Calculated properties

1. the gas-phase protolysis TaF5 + CH3C(O)OH → Ta(CH3C(O)O)F4 + HF: ωB97X-D3(BJ) reaction entropy at 298 K and 1 bar -30.1 J/(mol K), zero-point contribution to the reaction enthalpy -7.5 kJ/mol
2. gas-phase reaction Hf(CH3O)(MeCp)2(CH3) + cyclo[OSiH2OSiH2OSiH2] → Hf(OSiH2OSiH2OSiH2CH3)(CH3O)(MeCp)2, second reactant: a molecular model of a siloxane ring of three Si; surface modeled: silica: ωB97X-D3(BJ) reaction entropy at 298 K and 1 bar -169.1 J/(mol K), zero-point contribution to the reaction enthalpy 4.1 kJ/mol
3. gas-phase proton-transfer reaction AlH(C₂H₅)₂ + H₂ → AlH₂(C₂H₅) + C₂H₆: ωB97X-D3(BJ) reaction entropy at 298 K and 1 bar 26.5 J/(mol K), zero-point contribution to the reaction enthalpy 17.1 kJ/mol